First-principles data

Calculations on Fe2SnCl8 (C2/m) with r2SCAN+U+rVV10 yield a conduction-band effective mass at 2° from the c axis of 4.1 mₑ and a me* along b of 33 mₑ.